Computed values

formula & space group & system & functional & remark & result \\
\hline
NbScF$_{8}$ & Amm2, No. 38 & - & TASK & - & calculated band gap 5.46 eV \\
SnCsI$_{2}$Br & Pmmm, No. 47 & - & PET-MAD-S 1.6 (machine-learned potential) & - & mean atomic volume 43.8 A^3/atom \\
SnZnPb$_{2}$S$_{4}$ & R$\bar{3}$m, No. 166 & on the lattice of Pb2CdSnS4 & evGW@r2SCAN & - & calculated smallest valence-to-conduction band gap at the same k-point 0.626 eV \\
ZnHg4S4Se & P1 & - & hybrid DFT (HSE06) & doubtful: two programs disagree under PBEsol & mean atomic volume 25.4 A^3/atom \\
CdI2-type NiO$_{2}$ & - & -1.5% uniaxial strain along [0001] & LAK & - & electron band mass 0.86 m_e \\
Mg$_{3}$P$_{2}$O$_{8}$ & Cmce, No. 64 & +2% biaxial strain in the (001) plane, other dimensions held & DFT (PBEsol) & doubtful & harmonic mean of the directional hole effective masses 2.968 m_e \\
C$_{8}$H$_{12}$N$_{4}$ & P$\bar{1}$, No. 2 & -1.2% uniaxial strain along [001] & HSE06+D3 & - & calculated smallest valence-to-conduction band gap at the same k-point 4.908 eV \\
FeLiNa$_{2}$H$_{6}$ & P$\bar{3}$m1, No. 164 & spins parallel & DFT (PBEsol) & - & a-axis lattice constant 5.057 Å; c-axis length 4.819 Å; D$_{calc}$ 1.786 g/cm3; mean nearest-neighbour (NN) spacing 1.783 Å \\
TiRhCoCd & F-43m & - & SevenNet-0 (machine-learned potential) & - & incompressibility 151 GPa \\
Ca$_{4}$SbSe$_{2}$Cl & I4/mmm, No. 139 & on the lattice of Ca4AsSe2Cl & hybrid DFT (HSE06) & - & elastic stiffness constant C$_{33}$ 90.95 GPa; elastic stiffness constant C$_{44}$ 22.63 GPa; VRH Poisson's ratio 0.249; v$_{L}$ (polycrystal) 5.023 km s⁻¹; polycrystalline shear wave velocity 2.904 km s⁻¹; Θ$_{D}$ (elastic) 322.9 K \\
ScOCl & C2/m & - & DD-r2SCANH & - & calculated smallest valence-to-conduction band gap at the same k-point 7.341 eV \\
Sn$_{3}$Si$_{4}$Ge$_{7}$ & R3m, No. 160 & R3m order with 14% unlike pairs & AM05 & - & mean atomic volume 24.8 A^3/atom \\